DFT results

[r2SCAN + spin-orbit coupling] Nb2CoIr9 in P4/mmm: mL(Nb) with spins along the a direction = 0.008 Bohr magnetons
[r2SCAN + spin-orbit coupling] Sr5Ge2N6 in C2/c: equilibrium electron-hole pair density of the undoped crystal at 900 K = 9e+14 cm⁻³